First-principles data

Formula	Case	Theory	Remark	Result
Ni/Si-terminated NiSi(010) with one Ni atom 5.0 Å below the surface replaced by F	unit cell with b < a < c, F leaves the site during geometry optimization	rev-vdW-DF2	-	z(F) − z(top atoms of clean surface) -5.33 angstrom; off-center displacement of F 0.97 angstrom; r(F–nearest Si) 1.83 angstrom; net Bader charge of F -0.98 e; maximum displacement of the host atoms 0.33 angstrom
fluorine interstitial in the subsurface region of C54-TiSi2(111) (Si-terminated)	axes a < b < c, the most weakly bound atom of an adsorbed layer of 4.4 F atoms/nm² (3 per cell), with the others left on the surface, most stable site up to 2.15 Å deep	rev-vdW-DF2	the clean surface is partly reconstructed	z(F) − z(top atoms of clean surface) -1.88 angstrom; r(F–nearest Si) 1.88 angstrom; r(F–nearest Ti) 2.00 angstrom; distance d_F–F to the nearest neighbouring F of the overlayer 4.53 angstrom; net Bader charge of F -0.92 e